Calculated properties

Crystal; Space group; Case; Theory; Result
SSe7Sn4; #8; free-standing 2D crystal, 2 layers; HSE06+D3(BJ); "calculated smallest direct gap 1.511 eV; hole mass (harmonic mean over directions) 0.333 m_e"
AuSbSr2; #225; -; DFT-HSE06; calculated smallest direct gap 0.960 eV